{"compound": "InGaZnO4 with an amorphous structure", "system": "O atom (bonded to 1 In, 1 Ga and 1 Zn; 2.93 Å from the defect) at an O vacancy (charge 0; the missing O was bonded to 1 In, 2 Ga and 1 Zn; nearest metals In at 1.6 Å, Zn at 2.0 Å, Ga at 2.3 Å, Ga at 2.5 Å and Ga at 2.8 Å)", "method": "HSE06 on r2SCAN geometries", "remark": "such values missed their lab check; a learned potential made the glass", "C_Q(¹⁷O) [MHz]": 4.86}
{"compound": "α-AlF3 (11-20)", "system": "reaction Al* + 3 F* + Hacac(g) → Al vacancy + AlF2(acac)(g) + HF(g) at a top Al atom (originally bonded to 5 F), periodic surface cell, 1.39 nm² in area", "method": "rev-vdW-DF2//r2SCAN+rVV10", "remark": "r2SCAN+rVV10 missed its lab check on which materials etch", "overall reaction energy per atom removed [eV]": 2.48}
{"compound": "adsorbed CH2NCH on Si-terminated CoSi2(111)", "method": "optB88-vdW//rev-vdW-DF2", "remark": "the same calculation in rev-vdW-DF2 missed its lab check", "ΔEf (vs. CH4(g), NH3(g), H2(g)) [eV]": 2.92}
{"compound": "gas-phase dissociative electron attachment e⁻ + W(NtBu)2(NMe2) → W(NtBu)2 + NMe2⁻", "method": "PBE0-D3(BJ)//ωB97X-D3(BJ)", "remark": "not checked against measurements", "thermochemical reaction threshold ΔE(0 K) [eV]": 3.50}
{"compound": "chlorine incorporated in place of oxygen in an amorphous In-Ga-O network (In-to-Ga ratio of 2 to 1)", "system": "O site, original bond lengths Ga–O 1.85 Å, In–O 2.17 Å, In–O 2.18 Å, Ga–O 2.23 Å", "method": "HISS", "remark": "a learned potential made the glass; not checked against measurements; one site in one model", "O vacancy filling energy relative to ½Cl2 (q = 0 empty, q = +1 filled, EF at the CBM, negative if exothermic) [eV]": -1.88, "O vacancy filling energy relative to ½Cl2 (q = +2 empty, q = +1 filled, EF at the CBM, negative if exothermic) [eV]": -1.96}
{"compound": "4H-SiC", "space_group": "P63mc", "system": "Cl on C's site next to Si on C's site, 4H polytype, charge +1, Cs symmetry, local vibrational mode: the highest of 3, in a phonon gap", "method": "RPBE at r2SCAN's lattice", "remark": "its lab check passed, but had no case like this; the structure may be metastable in r2SCAN", "wave number within the harmonic approximation [cm⁻¹]": 682}
{"compound": "ZrO2:In,Nb (3.12 and 3.12 cat%, respectively) in the monoclinic P21/c phase", "system": "stress-free, Zr30InNbO64 SQS supercell, one configuration", "method": "r2SCAN+rVV10", "remark": "not checked against measurements", "⟨ε∞⟩": 4.93}
{"compound": "MFM capacitor of tetragonal (P4mm) KNbO3 (001) with its Rh-terminated RhAl(001) top and bottom electrodes shorted", "system": "17 cation planes thick, ending in NbO2, CsCl-type RhAl strained to fit the film, abrupt single-domain model, at the interface that the polarization points toward", "method": "r2SCAN+rVV10", "remark": "not checked against measurements; the electrode is strained by up to 5.6%", "number of contacts per unit area between film O and electrode Rh atoms [per nm²]": 12.7, "minimum distance between O in the film and Rh in the electrode [Å]": 2.11, "average O(film)–Rh(electrode) bond length [Å]": 2.11, "number of contacts per unit area between film Nb and electrode Rh atoms [per nm²]": 25.4, "minimum distance between Nb in the film and Rh in the electrode [Å]": 2.84, "average Nb(film)–Rh(electrode) bond length [Å]": 2.84}
{"compound": "gas-phase ion-pair formation e⁻ + TiCpBr → TiCp⁺ + Br⁻ + e⁻", "method": "r2SCAN-D4//ωB97X-D3(BJ)", "remark": "not checked against measurements", "thermochemical reaction threshold ΔE(0 K) [eV]": 7.13}
{"compound": "OH-terminated m-ZrO2(-111) (4.5 bridging OH nm⁻²)", "system": "surface O atom (bonded to 4 Zr; 2.6 Å below the surface's top heavy atom; one of 6 alike)", "method": "HSE06 ΔSCF on r2SCAN+rVV10 geometries", "remark": "its lab check passed, but had no case like this", "O 1s binding energy (referenced to the vacuum level, calibrated to one measured line) [eV]": 534.61, "XPS chemical shift of O 1s from the substrate component [eV]": -0.03}
{"compound": "a-Al2O3-coated MoS2 monolayer", "system": "mean line of the regular S atoms inside the monolayer MoS2 in a stack", "method": "PBEsol on HSE06+D3(BJ) geometries", "remark": "one small model of the interface", "1σ site-to-site variation in initial-state ΔBE(S 2p) [eV]": 0.05}
{"compound": "ligand redistribution RhCl(PF3)2(g) + Si2H6(g) → RhH(PF3)2(g) + SiH3SiH2Cl(g)", "method": "r2SCAN-D4//ωB97X-D3(BJ)", "remark": "not checked against measurements; the saddle lies below the separated products", "activation enthalpy at 298 K relative to the separated reactants on the singlet surface [kJ mol⁻¹]": -66.8}
{"compound": "one silver atom on free-standing monolayer 1H-MoSe2 with a vacancy of one molybdenum and three of its selenium neighbours (cut from the upper face)", "method": "HSE06+rVV10 on r2SCAN+rVV10 geometries", "remark": "the same calculation in r2SCAN+rVV10 missed its lab check", "binding strength at the deepest site, measured from the isolated atom (positive if bound) [eV]": 2.81, "transition-state energy relative to the isolated atom, for passage through the sheet [eV]": -2.47, "ΔE_min (ref. adatom on pristine sheet) [eV]": -2.08, "ΔETS for passing through the sheet (ref. adatom on pristine sheet) [eV]": -1.74}
{"compound": "an O vacancy near the interface of Si4O5N2 on Si(001)", "system": "0.3 Å into the amorphous Si4O5N2 from interface 1, total charge +1, reaction: Si-H-Si → Si-Si + H on a nearby anion", "method": "DFT-HSE06", "remark": "one path at one site in one model; an end point may not be fully relaxed; more than one step, with one saddle converged; the path dips below its start; not checked against measurements", "activation energy of the forward reaction [eV]": 1.70}
{"compound": "bare (110) face of RuAl", "system": "O atom (in CO; bonded to C) of reacted tricarbonyl(2,3-dimethylbutadiene)ruthenium (split into C8H10O2Ru (on Al and Ru) and CO (on Ru)), areal coverage of 1.00 per square nanometer", "method": "r2SCAN+rVV10", "remark": "other products may be lower", "O–C bond length [Å]": 1.19, "height above the topmost non-hydrogen atom of the adsorbate-free surface [Å]": 2.6}
{"compound": "amorphous Si3N4 with 4.3 NH2 and 4.3 NH per nm²", "system": "reaction N-H* + Si(nPr)(OMe)3 → N-Si(nPr)(OMe)2* + MeOH (Si(nPr)(OMe)3 = trimethoxy(propyl)silane), 1.16 nm² cell", "method": "r2SCAN+rVV10", "remark": "this method missed its lab check on barriers; its edge-sharing tetrahedra may be unusually reactive; one patch of a glass that a learned potential made; the slab has a lower form", "energy barrier with respect to the adsorbed state [eV]": 1.37, "transition-state energy relative to the separated reactants [eV]": 0.45}
{"compound": "a shorted capacitor of polar (Pca21) Hf0.5Zr0.5O2 (001) between Ti-ended TiN(111) electrodes", "system": "8 cation planes thick, ordered alloy, at -1% biaxial strain, rock-salt TiN strained to fit the film, abrupt single-domain model, polarization counted from cubic fluorite", "method": "r2SCAN+rVV10", "remark": "not checked against measurements", "out-of-plane polarization at the film center normalized to the bulk value [%]": 99}
{"compound": "free-standing (110) slab of tetragonal (P42/nmc) HfO2 with 6 cation layers", "system": "indices in the a, b, c = 3.6, 3.6, 5.2 Å setting, adsorbate-free, no symmetry breaking allowed", "method": "HSE06 on r2SCAN+rVV10 geometries", "remark": "not checked against measurements; keeps its phase only while its symmetry is held; the k-mesh can miss a band edge", "two-surface average ionization energy (IE) [eV]": 8.23, "electron affinity averaged over both surfaces [eV]": 3.17, "calculated bandgap energy (counting any surface states) [eV]": 5.05}
{"compound": "bare TiN(100)", "system": "bis(tert-butylimido)bis(dimethylamido)molybdenum adsorbed on a full inhibitor layer of acetylacetone (enol) (bound by Hacac → C5H7O2* + ½ H2; 3.4 per nm²), less one molecule per cell,, 1.78 nm² cell", "method": "rev-vdW-DF2//r2SCAN+rVV10", "remark": "not checked against measurements", "molecular E_ads, negative for exothermic adsorption [eV]": -0.56}
{"compound": "breaking of the Si–N bond by two molecules of aqueous HF in a Si(OH)3-NH2 cluster representing silicon nitride", "system": "associative route in 1 M pre-associated etchant with 3 extra explicit solvent waters", "method": "LC-ωPBE-D3(BJ)/SMD//B3LYP-D4", "remark": "this method missed its lab check", "G_rel of the reactant complex (RC) at 25 °C, with the infinitely separated reactants set to zero [kJ mol⁻¹]": -8.6, "Gibbs energy of activation for TS1 measured from the separated reactants (Si-F formation and H transfer, 25 °C) [kJ mol⁻¹]": 2.3, "Gibbs free energy of the intermediate (adduct) relative to the separated reactants at 25 °C [kJ mol⁻¹]": -41.2, "Gibbs free energy change ΔG on going from the separated reactants to the second TS (Si–N scission) at 25 °C [kJ mol⁻¹]": -19.2, "relative Gibbs energy of the post-reaction complex (25 °C, separated reactants as zero) [kJ mol⁻¹]": -70.6}
{"compound": "Cu(111) surface carrying 9.1 adsorbed nitrogen atoms per nm², with no termination before adsorption", "system": "periodic surface cell, 0.66 nm² in area", "method": "RPBE//r2SCAN+rVV10", "remark": "a rebuilt layer, which a real surface needn't reach; r2SCAN+rVV10 missed its lab check on level shifts", "electron work function [eV]": 4.76, "change in work function from the unmodified surface [eV]": 0.10}
{"compound": "Si–N bond cleavage by aqueous HF2⁻ in the silicon nitride cluster model Si(NH2)2F-NHSiH3", "system": "no further explicit waters, etchant at 1 mol/L, associative path", "method": "PBE0-D3(BJ)/SMD//B3LYP-D4", "remark": "this method missed its lab check; probably overstates the barrier, as another protonated group would leave first; with so few waters the separated reactants lie too high, so the etchant seems too reactive; ωB97M-V's Si-N barriers are far below those from measured etch rates", "largest free energy barrier at 25 °C measured from the reactants or any preceding on- or off-pathway minimum [kJ mol⁻¹]": 56.3, "log10 of the reaction rate per bond in 1/s from the Eyring equation at 25 °C with 1 M etchant": 2.9}
{"compound": "adsorbate-free Mo(110)", "system": "N atom (bonded to H and 2 C, and to Mo of the surface) of intact adsorbed HNMe2, areal coverage of 0.89 per square nanometer", "method": "PBEsol ΔSCF on r2SCAN+rVV10 geometries", "remark": "its lab check passed, but had no case like this", "nitrogen 1s electron binding energy below the Fermi level after calibration against a single experimental peak [eV]": 400.10}
{"compound": "interstitial hydrogen in amorphous indium gallium zinc oxide (In:Ga:Zn = 1:3:6)", "system": "realization no. 7 of the 154-atom cell", "method": "DD-PBE0 + transition-state theory with r2SCAN prefactors", "remark": "a learned potential made the glass; the activation energy is too high, to judge by measurements", "Ea(D) of the defect (q = +1, 100–400 °C) [eV]": 1.14, "log10 of the diffusion prefactor in cm²/s (charge +1, 100 to 400 °C)": -1.4}